FeB (space group Cmcm), +1.2% biaxial strain in the (001) plane by DFT-r2SCAN -> distance from iron to the furthest atom in its first coordination sphere 2.216 angstrom, (001) out-of-plane strain -0.704 %
orthorhombic iron monoaluminide (space group Imma) by DFT-r2SCAN -> distance from iron to the furthest atom in its first coordination sphere 3.132 angstrom